Calculated properties

Calculations on HfS$_4$Te [P2/m] with r2SCAN+rVV10 yield a conduction-band effective mass along b of 0.22 m₀, an electron effective mass at 5° from the a axis of 0.35 m₀ and an effective electron mass at 5° to the ab-plane normal of 1.7 m₀.
With r2SCAN+rVV10, we obtain for gallium(II) sulfide [P-6m2] a m$_e$* in the ab plane of 0.47 m₀ and an effective mass of electrons along the crystallographic c axis of 1.2 m₀.
With DFT (r2SCAN), we obtain for ErNaO$_2$ [R-3m] a m$_e$* in the ab plane of 0.40 m₀ and an effective mass of electrons along the crystallographic c axis of 0.44 m₀.
With r2SCAN+rVV10, we obtain for C$_{13}$H$_{17}$BrN$_2$O [P2$_1$] a conduction-band effective mass along b of 2.1 m₀, an effective electron mass at 14° to the ab-plane normal of 6.3 m₀ and an electron effective mass at 14° from the a axis of 32 m₀.